rocksalt BaS(110) slab (Fm-3m), film 9.1 angstroms in thickness by GGA-PBE -> ionization energy 3.92 eV [experiment: BaS (cubic, Fm-3m): ionisation energy = 4.9 eV (298 K, photoelectric threshold)]
TaWMo2S8 (Pmm2) by vdW-DF-cx -> mean density of states in a window of roughly ±0.4 eV centred on E_F 0.217 states/eV per atom